{"compound": "CoCu2Ni2", "space_group": "R3m", "system": "(0001) biaxial strain, ε = +1.5%", "method": "DFT (r2SCAN)", "density of states within about 0.2 eV of the Fermi level [states/eV per atom]": 0.820, "spin polarisation near the Fermi level [%]": -60.71, "largest spin moment on one atom [μB]": 2.004, "energy relative to the unstrained cell [meV/atom]": 6.224, "mean in-plane stress, positive in tension [GPa]": 5.840}